Simulation summary

r2SCAN gives ThBeB2O6 (space group P21) a low-frequency dielectric constant of 21.3.
r2SCAN predicts that NiK2B2S5 (space group P2/c) has a ΔE_f of -0.84 eV/atom.
r2SCAN+rVV10 gives AgCs2GeBr4Cl2 (space group P-3m1) a V/N of 31.0 Å3/atom.
r2SCAN+rVV10 predicts that Li3BiTe3 (space group R-3) has a pressure derivative of the average refractive index (dn/dP) of 24.60 10⁻³ per GPa, a highest photoelastic stress coefficient of 50.19 per TPa, a highest AO figure of merit for longitudinal acoustic waves of 45.7 10⁻¹⁵ s³/kg and a Brillouin figure (n⁷p²/ρv)_max of 1291.9 10⁻⁹ m² s/kg.
r2SCAN+rVV10 predicts that zinc-blende ZnSe has an α_V/3 at 300 K (r2SCAN, full QHA) of 7.5 ppm/°C and a proportion of the expansion from positive-γ modes canceled by negative-γ modes at 300 K in r²SCAN of 19 %. In the lab, it shows a linear thermal expansion coefficient of 7 10⁻⁶/K (cubic).
r2SCAN gives SbAsO4 (space group Pnma) an optical permittivity ε_opt of 3.65, a lowest Γ-point optical vibrational wavenumber of 37 cm⁻¹ and a highest phonon frequency at Γ with the non-analytical term correction of 917 cm⁻¹.
r2SCAN+rVV10 gives Rb2CeCl6 (space group Fm-3m) a ΔE_f of -2.36 eV/atom.
r2SCAN with the coupling to phonons predicts that Os2LaB2 (space group Fddd) has an electronic specific heat coefficient γ calculated with r2SCAN of 4.50 mJ/(mol K²).
r2SCAN+rVV10 gives AgLiTe (space group F-43m) a density of 5.67 g/cm³.
r2SCAN+rVV10 gives BiSrLi (space group Pnma) a density of 5.88 g/cm³, an energy relative to the most stable decomposition products of -84 meV atom⁻¹ and a cohesive energy of 3.05 eV/atom.
r2SCAN predicts that Be4Na4AsP3 (space group P-6m2) has a total magnetic moment per atom of 0.00 Bohr magnetons per atom.
HSE06 predicts that GaAgSiTe4 (space group I-4) has a computed direct gap E_g^dir of 2.15 eV.
r2SCAN+rVV10 predicts that BiMgBaCl (space group P4/nmm) has a density of 5.43 g/cm³, an energy relative to the most stable decomposition products of -3 meV atom⁻¹ and a cohesive energy of 3.61 eV/atom.
r2SCAN+rVV10 gives GaSrLiN2 (space group P2/m) an electron effective mass of 0.25 m_0.
r2SCAN predicts that NaKB2O4 (space group R-3) has a maximum phonon frequency ω_max at the Gamma point (no NAC) of 1571 cm⁻¹, a ν (strongest IR line) of 1446 cm⁻¹, a fraction of the total IR intensity in the strongest line of 42 %, an I_IR of the most intense line of 1989 km/mol per formula unit and a total IR intensity per unit volume of 46.78 km/mol per Å³.
r2SCAN predicts that Pb2CoTi6 (space group P-62m) has a highest magnetic moment on any atom of 0.87 μB, a J_s of 0.00 T, a spin polarization ratio at the Fermi energy (absolute value) of 0.0 % and a lowest energy among non-FM spin configurations, referenced to FM of -32 meV per magnetic atom.